Calculated properties

DFT (LDA) run on Sc2GaPO7 (No. 8) finished: mean separation ⟨d⟩ between gallium and its 5 closest neighbors = 1.934 Å, mean separation ⟨d⟩ between scandium and its 5 closest neighbors = 2.069 Å
DFT-PBEsol run on In3Al2GaZn3O12 (No. 8) finished: mean separation ⟨d⟩ between gallium and its 5 closest neighbors = 1.949 Å, mean separation ⟨d⟩ between aluminum and its 5 closest neighbors = 1.876 Å
DFT-PBE run on Zn3Tl3Al2GaO12 (Cm) finished: mean separation ⟨d⟩ between gallium and its 5 closest neighbors = 1.997 Å, mean separation ⟨d⟩ between aluminum and its 5 closest neighbors = 1.908 Å